DFT results

Task: estimate the HSE06 result for tetragonal Mn2CoZn (#99) (+1.5% biaxial strain in the (100) plane) (remark: without LO-TO splitting).
Answer: highest zone-center phonon 230 cm⁻¹

Q: What does LDA give for monoclinic TlBr2I (#12) (remark: without LO-TO splitting)?
A: The highest zone-center phonon is 173 cm⁻¹.

Task: estimate the PBEsol result for orthorhombic Ca2AgZn2 (#71) (remark: without LO-TO splitting).
Answer: highest zone-center phonon 203 cm⁻¹

Q: What does PET-OMat-S (machine-learned potential) give for hexagonal NbTiSi (#189) (remark: without LO-TO splitting)?
A: The highest zone-center phonon is 460 cm⁻¹.

Q: What does PBEsol give for monoclinic Cu2GeO2 (#15) (remark: without LO-TO splitting)?
A: The highest zone-center phonon is 584 cm⁻¹.

Q: What does r2SCAN give for MgHg3ZnTe5 (R3m) (-2.4% uniaxial strain along [11-20]) (remark: doubtful: differences from other cells or methods may come from unequal k-meshes, smearings or other settings; without LO-TO splitting)?
A: The highest zone-center phonon is 263 cm⁻¹.

Task: estimate the HSE06 result for orthorhombic TiIr (#65) (-0.75% biaxial strain in the (001) plane) (remark: without LO-TO splitting).
Answer: highest zone-center phonon 334 cm⁻¹

Q: What does PET-MAD-S 1.6 (machine-learned potential) give for AlB2-type TaB2 (#191) (remark: without LO-TO splitting)?
A: The highest zone-center phonon is 832 cm⁻¹.

Task: estimate the AM05 result for tetragonal Zr2AgAl (#139) (remark: without LO-TO splitting).
Answer: highest zone-center phonon 307 cm⁻¹

Task: estimate the PBEsol result for rhombohedral KIrSe2 (#160) (remark: without LO-TO splitting).
Answer: highest zone-center phonon 221 cm⁻¹

Q: What does PET-MAD-S 1.6 (machine-learned potential) give for tetragonal K2HgF5 (#123) (remark: without LO-TO splitting)?
A: The highest zone-center phonon is 549 cm⁻¹.

Q: What does HSE06 give for tetragonal FeCuN (#129) (at 4 GPa) (remark: without LO-TO splitting)?
A: The highest zone-center phonon is 556 cm⁻¹.

Task: estimate the PET-OMat-S (machine-learned potential) result for monoclinic ordered PbS0.25Se0.5Te0.25 (#10) (remark: without LO-TO splitting).
Answer: highest zone-center phonon 156 cm⁻¹

Task: estimate the PET-MAD-S 1.6+D3(BJ) (machine-learned potential) result for orthorhombic ordered RbAl0.25Ga0.75Si0.5Ge0.5 (#44) (+2.4% uniaxial strain along [001]) (remark: without LO-TO splitting).
Answer: highest zone-center phonon 431 cm⁻¹

Task: estimate the PBEsol result for rhombohedral Ca2LaNbO6 (#146) (at 16 GPa) (remark: without LO-TO splitting).
Answer: highest zone-center phonon 770 cm⁻¹

Task: estimate the PBEsol result for hexagonal BaHOCl (#186) (on the lattice of BaHOBr) (remark: without LO-TO splitting).
Answer: highest zone-center phonon 3630 cm⁻¹